{"compound": "tetragonal Nb1 O6 Sr2 Ti1", "space_group": "P4/mmm", "system": "Mn_Ti center, 1/4 substitution", "method": "PBEsol", "remark": "doubtful: the cell isn't fully relaxed", "substitutional energy [eV]": 4.19}
{"compound": "Mg5ZnO6", "space_group": "C2/m", "system": "Cl substituting for O (next to 5 Mg and 1 Zn), 1 in 12", "method": "PBEsol", "remark": "doubtful: it includes the strain energy of another functional's geometry", "substitutional energy [eV]": 6.11}
{"compound": "trigonal S1 Se1 W1", "space_group": "P-3m1", "system": "N_S center, biaxially strained by +1.5% in the ordered crystal's own (0001) plane, 1 out of 8", "method": "rev-vdW-DF2", "substitutional energy [eV]": 1.48}
{"compound": "rhombohedral C3 W2 Zr2", "space_group": "R3m", "system": "B_C center (site 2 of 3), 1/12 substitution", "method": "r2SCAN", "substitutional energy [eV]": 0.12}
{"compound": "In2TeSe", "system": "Br substituting for Te in a sheet, 1 in 9", "method": "PBEsol", "remark": "doubtful", "substitutional energy [eV]": -0.01}
{"compound": "orthorhombic Ge1 N4 Si2", "space_group": "Imma", "system": "C_N center (next to 1 Ge and 3 Si), 1/16 substitution", "method": "r2SCAN", "substitutional energy [eV]": 3.83}
{"compound": "In2Al2P3As", "space_group": "Pmm2", "system": "Zn substituting for Al (next to 4 P), 1 in 8", "method": "AM05", "remark": "doubtful: it includes the strain energy of another functional's geometry", "substitutional energy [eV]": 1.19}
{"compound": "InBTeF4", "space_group": "F-43m", "system": "Sb substituting for Te, 1 in 4", "method": "PET-MAD-S 1.6 (machine-learned potential)", "substitutional energy [eV]": 0.88}
{"compound": "Ba3SrS4", "space_group": "Pm-3m", "system": "Mg substituting for Sr, 1 in 4", "method": "revPBE", "remark": "doubtful", "substitutional energy [eV]": 2.57}
{"compound": "cubic Co4 La3 Sn13", "space_group": "Pm-3n", "system": "Zn_Sn center (12-fold site), 1/26 substitution", "method": "MACE-MPA-0 (machine-learned potential)", "substitutional energy [eV]": 0.19}
{"compound": "monoclinic Al1 Ga3 O6", "space_group": "Cm", "system": "In_Ga center (site 3 of 3), 1/9 substitution", "method": "PBEsol", "substitutional energy [eV]": 1.64}
{"compound": "monoclinic K1 La1 O6 Ti2", "space_group": "Cm", "system": "Hf_Ti center (site 2 of 2), 1/6 substitution", "method": "PBE", "remark": "doubtful", "substitutional energy [eV]": -1.07}
{"compound": "hexagonal Al5 Mo1", "space_group": "P6₃22", "system": "Zn_Al center (site 1 of 3), 1/30 substitution", "method": "r2SCAN", "substitutional energy [eV]": 0.35}
{"compound": "trigonal Hf1 Pt1 Se2 Te2", "space_group": "P3m1", "system": "Sb_Te center (next to 3 Pt), 1/8 substitution", "method": "rVV10", "substitutional energy [eV]": 0.28}
{"compound": "C15 ZrZn₂", "space_group": "Fd-3m", "system": "In_Zn center, 1/16 substitution", "method": "PBEsol", "substitutional energy [eV]": 0.16}
{"compound": "B1 N1", "system": "Sn_B center in a sheet, 1/16 substitution", "method": "PBEsol", "substitutional energy [eV]": 5.95}